Calculated properties

The reaction C4H7O* + H2O → butanal + OH* at a full inhibitor layer of butanal (bound by butanal → C4H7O* + ½ H2; 5.6 per nm²) on clean TiN (100) facet (in-plane cell area 1.78 nm²) was studied in r2SCAN+rVV10 (remark: this method missed its lab check on layers' densities and losses; other bonds change too), where its reaction energy (from the separated reactants to the adsorbed products) equals -1.34 eV, its reaction energy (from the separated reactants to the separated products) equals 0.07 eV and its desorption energy of the gaseous product equals 1.40 eV.
Within transition-state theory on optB88-vdW//r2SCAN+rVV10, MoCl5 adsorbed on a full inhibitor layer of trimethoxy(propyl)silane (bound by Si(nPr)(OMe)3 + H* → SiC5H13O2* + CH4O; 2.5 per nm²) on amorphous HfO2 with 6.7 OH/nm² (1.19 nm² periodic slab, gas held at 10 Pa) (remark: not checked against measurements; one patch of a glass that a learned potential made; with estimated vibrations) is found to have a log10 of the equilibrium fractional coverage by the intact molecule, ignoring reactions (400 °C) of -7.3.
Within transition-state theory on rev-vdW-DF2//r2SCAN+rVV10, the reaction O-H* + Si(nBu)(OH)3 → O-Si(nBu)(OH)2* + H2O (Si(nBu)(OH)3 = butyltrihydroxysilane) on methylated amorphous SiO2 (a model of SiOCH), with 2.8 Si-CH3 and 1.4 OH per nm² (1.45 nm² cell, gas at 10 Pa) (remark: this method missed its lab check on sticking probabilities; one patch of a glass that a learned potential made; the slab may have a lower form) is found to have a log10 of the net rate per site in s⁻¹, ignoring competing reactions (150 °C) of -8.3, a log10 of the net rate per site in s⁻¹, ignoring competing reactions (250 °C) of -7.5, a log10 of the net rate per site in s⁻¹, ignoring competing reactions (350 °C) of -6.9 and a log10 of the net rate per site in s⁻¹, ignoring competing reactions (450 °C) of -6.5.
Within rev-vdW-DF2//r2SCAN+rVV10, bis(ethylbenzene)molybdenum adsorbed on a full inhibitor layer of aniline (bound by aniline → C6H6N* + ½ H2; 2.7 per nm²) on bare (110) face of tungsten (in-plane cell area 1.48 nm²) (remark: not checked against measurements; a structure isn't fully relaxed) is found to have a molecular adsorption energy (negative if bound) of -0.85 eV.
Within transition-state theory on rev-vdW-DF2//r2SCAN+rVV10, the reaction Ru(tmm)(CO)3 → Ru(tmm)(CO)3* (between the inhibitors; Ru(tmm)(CO)3 = tricarbonyl(trimethylenemethane)ruthenium) at a full inhibitor layer of (dimethylamino)dimethyl(octyl)silane (bound by SiMe2(nOct)(NMe2) → SiC12H28N* + ½ H2; 1.9 per nm²) on bare (0001) face of ruthenium (1.57 nm² periodic slab, gas held at 10 Pa) (remark: not checked against measurements; from a constrained structure, not a true saddle; the top may be a constrained point on the way into the layer; with estimated vibrations) is found to have a log10 of the net rate per site in s⁻¹, ignoring competing reactions (150 °C) of 0.0, a log10 of the net rate per site in s⁻¹, ignoring competing reactions (250 °C) of -0.3 and a log10 of the net rate per site in s⁻¹, ignoring competing reactions (350 °C) of -0.5.